{"compound": "Ba2PoF2", "space_group": "I4/mmm", "method": "r²SCAN+rVV10 shifted to the HSE06 gap", "refractive index at 589 nm (across c)": 2.36, "refractive index at 589 nm (along c)": 2.19}
{"compound": "(NH4)2CrO4", "space_group": "C2/m", "experiment": "refractive index = 1.787 (at 589 nm, greatest principal value)", "method": "r²SCAN+rVV10 shifted to the HSE06 gap", "refractive index at 589 nm (at 15° from c)": 1.87, "refractive index at 589 nm (along b)": 1.88, "refractive index at 589 nm (at 10° from a)": 1.89}
{"compound": "SrPtS3", "space_group": "Pnma, no. 62", "method": "r²SCAN shifted to the HSE06 gap", "refractive index at 589 nm (along a)": 4.49, "refractive index at 589 nm (along b)": 5.77, "refractive index at 589 nm (along c)": 3.78}
{"compound": "BaPb(CO3)2", "space_group": "C2/c, no. 15", "method": "r²SCAN shifted to the HSE06 gap with spin–orbit coupling", "refractive index at 589 nm (at 25° from c)": 1.70, "refractive index at 589 nm (at 48° from a)": 1.87, "refractive index at 589 nm (along b)": 1.88}
{"compound": "PbSn2Br6", "space_group": "R-3m, no. 166", "method": "r²SCAN+rVV10 shifted to the HSE06 gap", "refractive index at 589 nm (across c)": 2.44, "refractive index at 589 nm (along c)": 2.35}
{"compound": "Li3HF2", "space_group": "P3m1, no. 156", "method": "r²SCAN shifted to the HSE06 gap", "refractive index at 589 nm (across c)": 1.47, "refractive index at 589 nm (along c)": 1.44}
{"compound": "Mg3CdCl8", "space_group": "R-3m, no. 166", "method": "r²SCAN+rVV10 shifted to the HSE06 gap", "refractive index at 589 nm (across c)": 1.77, "refractive index at 589 nm (along c)": 1.74}
{"compound": "CsGa3S5", "space_group": "P2_1/c, no. 14", "method": "r²SCAN+rVV10 shifted to the HSE06 gap", "refractive index at 589 nm (at 13° from c)": 2.18, "refractive index at 589 nm (along b)": 2.21, "refractive index at 589 nm (at 14° from a)": 2.24}
{"compound": "LaNpO5", "space_group": "C2/c, no. 15", "method": "r²SCAN shifted to the HSE06 gap with spin–orbit coupling", "refractive index at 589 nm (at 3° from c)": 2.10, "refractive index at 589 nm (nearly perpendicular to the bc plane)": 2.15, "refractive index at 589 nm (along b)": 2.23}
{"compound": "Ca2LaMoO6", "space_group": "P21/c", "method": "r²SCAN+U shifted to the HSE06 gap", "refractive index at 589 nm (at 47° from c)": 1.88, "refractive index at 589 nm (along b)": 2.04, "refractive index at 589 nm (at 13° from a)": 2.22}
{"compound": "C8H12N6O4", "space_group": "P21/c", "method": "r²SCAN+rVV10 shifted to the HSE06 gap", "refractive index at 589 nm (at 16° from c)": 1.47, "refractive index at 589 nm (at 36° from a)": 1.71, "refractive index at 589 nm (along b)": 1.71}
{"compound": "C18H14FNO2", "space_group": "P-1, no. 2", "method": "r²SCAN+rVV10 shifted to the HSE06 gap", "refractive index at 589 nm (at 38° from a)": 1.59, "refractive index at 589 nm (at 15° from c)": 1.89, "refractive index at 589 nm (at 44° from b)": 2.19}